Calculated properties

r2SCAN+rVV10//rev-vdW-DF2 gives the splitting of surface-bound AlI3 into adsorbed AlI2 and one iodine adatom on the aluminum-terminated (110) face of Al3Ta precovered with 8.6 chlorine atoms per square nanometer (1.4 nm² surface supercell) (remark: the same calculation in rev-vdW-DF2 missed its lab check on clean surfaces' barriers; the layer has a lower arrangement that the search missed; the surface itself rearranges; counts from the reactant's rearranged layer; may include a further rebuilding of the surface; it binds differently on the clean surface) a change in transition-state energy from the clean surface, with both energies relative to the gas of 2.88 eV. PBE0-D3(BJ)//ωB97X-D3(BJ) gives the gas-phase ion-pair formation e⁻ + LaCl2(OEt) → LaCl2⁺ + OEt⁻ + e⁻ (remark: not checked against measurements) a thermochemical threshold Eth(0 K) of 9.24 eV. r²SCAN predicts that the F–vacancy complex (FTe–VCd) in zinc-blende cadmium(II) telluride (F-43m) (charge -1, Cs symmetry, local vibrational mode: the highest of 2, an asymmetric Cd-F-Cd stretch) has a fraction of the mode's kinetic energy localized on the defect's F atom of 0.94, a fraction of the mode's kinetic energy on a Cd atom 2.21 Å from the defect's F atom (larger fraction of 2 such atoms) of 0.03, a lower of the kinetic energy distribution (KED) fractions for the 2 cadmium atoms 2.21 Å from the defect's fluorine of 0.03 and a displacement angle θ relative to ⟨110⟩ (defect F) of 1 deg. PBEsol at r2SCAN's lattice predicts that the C–Ga complex (CSi–GaSi) in 4H-carborundum (4H polytype, charge 0, Cs symmetry, local vibrational mode: the 3rd highest of 3, mostly of atoms other than the defect's C, in a phonon gap) (remark: its lab check passed, but had no case like this) has a harmonic wavenumber of 692 cm⁻¹. HSE predicts that B on C's site with added H near the interface of SiO2 on the polar faces of 4H-SiC (6.4 Å into the 4H-SiC from interface 1, the Si face, (0001), of 4H-SiC against SiO2) (remark: one site in one model; the passivant doesn't stay bonded at the defect) has a net spin polarization N↑ − N↓ in charge state -2 of 0.00 μB. r2SCAN+rVV10 predicts that MgCp2 adsorbed on Si(100)-(2×1), with one F on each dimer atom (intact molecule, surface coverage 0.85 nm^-2) has a nearest nonbonded approach of adsorbate Mg to surface F of 3.48 Å. r²SCAN predicts that an In atom (bonded to 5 O; to 6 O without the defect; 2.35 Å from the defect) at an O vacancy holding one H (charge +1; as H on metal; the missing O was bonded to 3 In; nearest metals In at 2.0 Å, In at 2.3 Å, In at 2.3 Å, Zn at 3.0 Å and In at 3.4 Å) in amorphous indium-zinc oxide (5:1 In:Zn) (remark: such values missed their lab check, which had only other elements; a learned potential made the glass) has a ¹¹⁵In NMR quadrupolar coupling parameter C_Q of -304 MHz and a quadrupolar asymmetry parameter ηQ of 0.58. r²SCAN gives Zn-doped Ge (Fd-3m, 3.4×10²⁰ cm⁻³, 0.781 at.% substitutional Zn) (periodically repeated neutral dopants, lattice constants fixed at the undoped r2SCAN values, no SOC, L-point conduction band edge) (remark: not checked against measurements) a rigid-band Fermi energy measured downward from the valence band edge of the dopant-free host at matched hole density of 0.328 eV and a g(EF) of the undoped host in the rigid-band model at equal hole concentration of 3.4e+21 per eV per cm³. r²SCAN gives a Ga atom (bonded to 4 O; 3.52 Å from the defect) at an O vacancy holding one H (charge -1; as H on metal; the missing O was bonded to 3 Ga; nearest metals Ga at 1.7 Å, Ga at 1.7 Å, Ga at 1.7 Å, Ga at 3.5 Å and Ga at 3.7 Å) in amorphous In-Ga-Zn oxide (In:Ga:Zn = 1:4:1) (remark: not checked against measurements; a learned potential made the glass; metals trap two of the electrons, and in HSE06 such forms are almost never as stable as charge +1; without the cell's charged background, about 0.2 eV higher per unit of positive charge; with the core hole its sign may differ) an initial-state chemical shift of the Ga 1s binding energy from its mean in the defect-free film of -0.48 eV and a ΔEB(Ga 1s, initial state) with respect to the same site in the defect-free cell of -0.17 eV. r2SCAN+rVV10 gives non-polar orthorhombic (Pbcn) Hf0.5Zr0.5O2 with Mg on 3.12% of the cation sites and W on 3.12% of the cation sites (stress-free, one quasi-random Hf15Zr15MgWO64 cell) (remark: not checked against measurements) a smallest pseudocubic lattice constant of 4.939 Å, an intermediate-length cell edge in the pseudocubic setting of 5.195 Å and a longest pseudocubic lattice constant of 5.681 Å. r²SCAN predicts that an O atom (bonded to 1 Ga and 3 Zn; 3.96 Å from the defect) at interstitial H (charge +1; as a hydroxyl; nearest metals Ga at 2.4 Å, Zn at 2.4 Å, Zn at 2.5 Å, Zn at 2.9 Å and Zn at 3.0 Å) in amorphous gallium-zinc oxide (1:2 Ga:Zn) (remark: not checked against measurements; a learned potential made the glass; includes a lasting rearrangement of the glass; without the cell's charged background, about 0.2 eV higher per unit of positive charge; with the core hole its sign may differ) has an initial-state chemical shift of the O 1s binding energy from its mean in the defect-free film of 0.36 eV and a ΔEB(O 1s, initial state) with respect to the same site in the defect-free cell of 0.01 eV. rev-vdW-DF2 predicts that the reaction Hf(CpH)(NH2)CpCl* → Hf(CpH)(NH2)(Cp)* + Cl* on Hf/N-terminated HfN(100) (remark: this method missed its lab check) has an energy barrier for the surface reaction from the adsorbed initial state of 0.32 eV. optB88-vdW//rev-vdW-DF2 gives AlI4 at Al-terminated ZrAl3(110) (D0₂₃ phase) (remark: the same calculation in rev-vdW-DF2 missed its lab check; some starts fell apart, so it may be short-lived) a formation energy with Al(s), HI(g) and H2(g) as reference states of -6.29 eV. HSE06 on r2SCAN+rVV10 geometries predicts that Na-B co-doped h-BN-like ZnO (4.17% Na, 4.17% B of cation sites), constrained to be planar (cell and ions relaxed to zero stress, single Zn44Na2B2O48 SQS cell) (remark: not checked against measurements) has an energy above the wurtzite phase of 141.6 meV per formula unit. r²SCAN gives an Si atom inserted into amorphous Ni50Ta50 (starting positions at the largest voids, after relaxation, mean over sites) (remark: this method missed its lab check; a learned potential made the glass; other atoms move most in some hops; single hops understate the barrier to diffusion) a lowest barrier for a single hop of 1.13 eV. CCSD(T)//ωB97X-D3(BJ) gives the gas-phase protolysis ReF6 + HCl → ReClF5 + HF (remark: the same calculation in ωB97M-V missed its lab check on activation energies; strong spin-orbit coupling is left out; its basis overbinds saddles with such heavy atoms, so the barrier is probably too low) an activation enthalpy at 298 K relative to the separated reactants on the doublet surface of 95.3 kJ/mol. PBEsol (partly with r2SCAN force constants) + T-matrix and Boltzmann transport predicts that the Ni interstitial (Ni_i) in alpha-gallium sesquioxide (q = +2, S = 2/2, n_def = 1×10²⁰ cm⁻³, without phonon–carrier scattering, orientational average) (remark: the same calculation in r2SCAN missed its lab check on dopants that give free carriers; the defect's scattering is probably a little low; leaves out scattering by the defect's spin or reorientation) has a lattice thermal conductivity κL at 300 K for a boundary mean free path of 20 nm of 4.89 W/m·K, a lattice thermal conductivity κL at 300 K for a boundary mean free path of 100 nm of 7.13 W/m·K and a lattice thermal conductivity κL at 300 K for a boundary mean free path of 1000 nm of 10.3 W/m·K. r²SCAN gives polar orthorhombic (Pca21) HfO2 with N on 3.12% of the anion sites and compensating vacancies on 1.56% of the O sites ((111) film at -2% biaxial strain, Hf32O61N2 cell, uniform polarization reversal through the tetragonal structure) (remark: not checked against measurements; the tetragonal structure is distorted) an energy barrier to polarisation reversal, ΔEb of 57.9 meV per formula unit, an energy of the switched state relative to the initial state, with the dopant sites unchanged of 28.5 meV per formula unit and a Ps along c (ΔP/2) of 51.2 μC cm⁻². rev-vdW-DF2 gives the reaction HCHO* → HCO* + H* on Ir(111) precovered with 1.9 (Cp) per nm² (1.61 nm² cell) (remark: this method missed its lab check on clean surfaces' barriers; the layer has a lower arrangement that the search missed; any barrier to entering the layer is left out; the saddle is mainly another motion than the bond's breaking) an ETS relative to the gas-phase reactant of -0.88 eV. HISS + transition-state theory with a kT/h prefactor predicts that a Si dangling bond (backed by two Si and one O) near the interface of HfSiO4 on Si(001) (0.7 Å into the Si from interface 1, the upper (001) face of Si against HfSiO4, total charge -1, reaction: Si-H + H in a bond of the channel → bare Si + H2) (remark: one path at one site in one model; the bonds that change differ from those named; the same calculation in HSE06 missed its lab check) has a log10 of the ZPE-corrected reverse rate constant in s⁻¹ at 125 °C of 9.5 and a log10 of the ZPE-corrected reverse rate constant in s⁻¹ at 400 °C of 11.1. DD-RSH-CAM gives Al-site Ru (RuAl) in luzonite Ga0.75Al0.25As (ordered alloy) a ZPL (h⁺ capture at q = -1) of 1.15 eV, a lattice reorganization energy λ (h⁺ capture, initial q = -1) of 0.22 eV, an average vibrational quantum for hole capture by a center of charge -1 of 22 meV, a lower bound on the Huang–Rhys factor S for hole capture in charge state -1 of 10.1, a classical hole capture barrier (q = -1) of 0.98 eV and a luminescence band maximum for radiative capture of a hole by the defect with charge -1 of 0.93 eV. harmonic transition-state theory on r2SCAN+rVV10//rev-vdW-DF2 gives the reaction ScCp2Cl* → ScCp2* + Cl* on Al/Sc-terminated Al3Sc(111) precovered with 2.5 (Cp) per nm² (2.03 nm² surface supercell) (remark: the same calculation in rev-vdW-DF2 missed its lab check on clean surfaces' barriers; an adsorbed state may be short-lived; the surface itself rearranges; may be too fast, as any rise to the separated fragments isn't counted) a decadic logarithm of the forward rate coefficient in s⁻¹ at 200 °C of 3.1, a decadic logarithm of the forward rate coefficient in s⁻¹ at 300 °C of 4.6 and a decadic logarithm of the forward rate coefficient in s⁻¹ at 400 °C of 5.7. rev-vdW-DF2 gives H abstraction from CH3CH(CH3)OH* forming CH3CH(CH2)OH* and H* on Rh(111) functionalized with 1.9 acac per nm² (1.57 nm² cell, acac: acetylacetonate) (remark: this method missed its lab check on clean surfaces' barriers; any barrier to entering the layer is left out) an ETS relative to the gas-phase reactant of -0.29 eV. r²SCAN gives a Zn atom (bonded to 4 O; 2.43 Å from the defect) at an O vacancy holding two H (charge +2; as one H on metal and a hydroxyl; the missing O was bonded to 4 In; nearest metals In at 2.1 Å, In at 2.3 Å, In at 2.3 Å, In at 2.7 Å and Zn at 3.7 Å) in amorphous In-Zn oxide (In:Zn = 2:1) (remark: not checked against measurements; a learned potential made the glass; without the cell's charged background, about 0.2 eV higher per unit of positive charge; with the core hole its sign may differ) an initial-state chemical shift of the Zn 1s binding energy from its mean in the defect-free film of 0.05 eV and a ΔEB(Zn 1s, initial state) with respect to the same site in the defect-free cell of -0.12 eV.